Simulation summary

formula, symmetry, functional, result
Sr3Ti2SnO9, "P-3m1, No. 164", rigid-ion Morse (force field), G_Hill 93.84 GPa; isotropic Young's modulus in the Voigt–Reuss–Hill (VRH) scheme 236.4 GPa; elastic constant C11 299.1 GPa; elastic constant C12 102.7 GPa; elastic constant C13 89.61 GPa; elastic constant C33 312.3 GPa
ordered MoOBr3.5Cl0.5, "P1, No. 1", HSE06+D3(BJ), G_Hill 10.07 GPa; isotropic Young's modulus in the Voigt–Reuss–Hill (VRH) scheme 24.65 GPa; maximum zone-centre phonon frequency ω_max of the modelled cell 1024 cm⁻¹; mixing enthalpy with respect to I4 MoOCl4 and I4 MoOBr4 1.749 meV atom⁻¹; VRH Poisson's ratio 0.224
Mg3Au2In, "P4/mmm, No. 123", MACE-MPA-0 (machine-learned potential), G_Hill 20.65 GPa; isotropic Young's modulus in the Voigt–Reuss–Hill (VRH) scheme 54.98 GPa; elastic constant C11 73.92 GPa; elastic constant C12 47.91 GPa; elastic constant C13 46.41 GPa; elastic constant C33 62.29 GPa
Ce6IrO12, R-3, SevenNet-0 (machine-learned potential), G_Hill 52.57 GPa; isotropic Young's modulus in the Voigt–Reuss–Hill (VRH) scheme 140.0 GPa; elastic constant C11 207.3 GPa; elastic constant C12 114.3 GPa; elastic constant C13 100.0 GPa; elastic constant C33 203.7 GPa
ordered Mg0.25Cd0.25Hg0.5S, "I-42m, No. 121", PET-OMAD-S (machine-learned potential), G_Hill 16.51 GPa; isotropic Young's modulus in the Voigt–Reuss–Hill (VRH) scheme 45.26 GPa; elastic constant C11 71.29 GPa; elastic constant C12 52.67 GPa; elastic constant C13 52.13 GPa; elastic constant C33 68.08 GPa
ordered In0.8Ga0.2N, "Imm2, No. 44", PET-OMat-S (machine-learned potential), G_Hill 63.10 GPa; isotropic Young's modulus in the Voigt–Reuss–Hill (VRH) scheme 162.2 GPa; VRH Poisson's ratio 0.285; H_V (empirical estimate) 9.528 GPa; longitudinal sound velocity v_l (polycrystalline) 5.655 km s⁻¹; isotropic aggregate V_S 3.101 km s⁻¹
Ba2Se2S, Cmc21, GGA-PBEsol, G_Hill 18.13 GPa; isotropic Young's modulus in the Voigt–Reuss–Hill (VRH) scheme 46.97 GPa; maximum zone-centre phonon frequency ω_max of the modelled cell 290.5 cm⁻¹; mixing enthalpy with respect to Cmc21 Ba2Se3 and Cmc21 Ba2S3 -19.56 meV atom⁻¹; VRH Poisson's ratio 0.295; longitudinal sound velocity v_l (polycrystalline) 3.499 km s⁻¹
HfZr3CN3, Pmm2, PET-OMat-S (machine-learned potential), G_Hill 144.7 GPa; isotropic Young's modulus in the Voigt–Reuss–Hill (VRH) scheme 359.9 GPa; VRH Poisson's ratio 0.244; longitudinal sound velocity v_l (polycrystalline) 7.057 km s⁻¹; isotropic aggregate V_S 4.108 km s⁻¹; Θ_D (elastic) 588.5 K